At the HSE06-D3(BJ)//r²SCAN+rVV10 level, the etch step (*Si)(*SiH)2SiBr + Br2(g) → (*Si)(*SiH)SiBr2 + *SiHBr (Br2 breaking the Si-Si chain bond) on Si(110) with a single hydrogen atom chemisorbed on each first-layer silicon atom (1.25 nm² surface cell) (remark: not checked against measurements) shows an adsorption energy E_ads before reaction (negative = exothermic) of -0.36 eV and a relative energy of the product at the best site found (separated reactants as zero) of -0.82 eV. At the RPBE//r²SCAN+rVV10 level, the etch step (*O)SiF3 + CHF3(g) → *OCHF2 + SiF4(g) (CHF3 breaking the last Si-O back bond; once the site has reacted with 2 HF) on amorphous SiO2 slab carrying 4.1 F atoms per nm² of surface (four-coordinate Si site, Si-F = 1.56/1.57/1.57 Å and Si-O = 1.60 Å in the initial state, 1.60 Å bond dissociates, 1.45 nm² periodic cell) (remark: not checked against measurements; one patch of a glass that a learned potential made; one site of one small amorphous model; the surface is metastable, as it has a lower form) shows an adsorption energy E_ads before reaction (negative = exothermic) of 0.14 eV, a ΣE(isolated products) − ΣE(isolated reactants) of -0.18 eV, a net energy change from separated reactants to separated products at the best site located of -0.17 eV and a relative energy of the adsorbed product state (separated reactants = 0) of 0.18 eV. At the r²SCAN+rVV10 level, the reaction OH* + tBuOH → OtBu* + H2O (surface group's replacement) on hydroxylated m-HfO2(-111) surface with 2.3 nm⁻² terminal and 2.3 nm⁻² bridging OH (1.31 nm² supercell) (remark: not checked against measurements) shows an adsorption energy E_ads of the reactant (negative = exothermic) of -1.50 eV, a final-state energy with the by-product desorbed, referenced to the isolated reactants of -0.09 eV, a net energy change from isolated reactants to isolated products at the most favorable site examined of -0.23 eV, a relative energy of the adsorbed product state before desorption (separated reactants = 0) of -1.07 eV and an energy required to desorb the gaseous product of 0.99 eV. At the HSE06-D3(BJ)//r²SCAN+rVV10 level, the etch step Cl2(g) → Cl (on a further Ge) + Cl (on the site's own Ge and its neighbour Ge), with the surface's Ge-Ge and Ge-Ge parted (the first reaction of Cl2 near the Ge-Ge back bond of (*Ge)(*GeH)2GeCl) on Ge(110) terminated with one H per outermost Ge atom (1.36 nm² surface cell) (remark: not checked against measurements) shows an E_ads before reaction (negative = bound) of -0.27 eV and an energy of reaction, separated reactants to product of -0.69 eV. At the r²SCAN+rVV10 level, the ligand transfer F* + SiCl3(CH3) → Cl* + SiFCl2(CH3), which hands Cl to a top Si atom (originally bonded to 3 N and 1 F) on β-Si3N4(0001) with 6.0 F and 6.0 NH per nm² (1.50 nm² cell) (remark: not checked against measurements) shows an E_ads before reaction (negative = bound) of -0.42 eV, an energy change of reaction, separated reactants to products after desorption of 0.14 eV, a reaction energy with products still adsorbed, relative to the separated reactants of -0.34 eV and an energy change on desorption of the gaseous product of 0.48 eV. At the r²SCAN+rVV10 level, the reaction GaCl3(g) → GaCl2* + Cl* (dissociative adsorption; GaCl2 goes to the In adatom and Cl to the N rest atom) at an adatom and the nearest rest atom (bare In and bare N) on clean InN(000-1)-2×2 with In adatoms (1.30 nm² cell) (remark: not checked against measurements) shows an E_ads before reaction (negative = bound) of -4.32 eV and a product energy referenced to the separated reactants of -1.05 eV. At the r²SCAN+rVV10 level, the reaction CBr4(g) → CBr3* + Br* (dissociative adsorption; CBr3 goes to the P atom and Br to the In atom) at two top atoms that face each other across a trough (bare In and bare P) on InP(110) surface without adsorbates (1.47 nm² surface cell) (remark: not checked against measurements) shows an E_ads before reaction (negative = bound) of -0.74 eV and an energy change from the separated reactants to the product, at the best site located of -2.11 eV. According to ωB97M-V//r²SCAN+rVV10, the reaction O-H* + InMe3 → O-InMe2* + CH4 (first ligand exchange) on OH/H-terminated GaAs(110), with one OH per surface Ga and one H per surface As (1.35 nm² surface cell) (remark: not checked against measurements) has an E_ads before reaction (negative = bound) of -1.10 eV, an energy change on going from the separated reactants to the separated products of -1.66 eV, an energy change from separated reactants to products still adsorbed on the surface of -1.85 eV and a ΔE_des of the gaseous product of 0.19 eV. According to HSE06-D3(BJ)//r²SCAN+rVV10, the etch step CCl4(g) → CCl3 (near the surface, with no covalent bond to it) + Cl (on 2 Zr), where the CCl3 is held as a cation (CCl4 breaking its C-Cl bond) on bare monoclinic ZrO2(001) (1.07 nm² cell) (remark: not checked against measurements; the surface is metastable, as it has a lower form) has an E_ads before reaction (negative = bound) of -0.67 eV and an energy of reaction, separated reactants to product of 0.11 eV.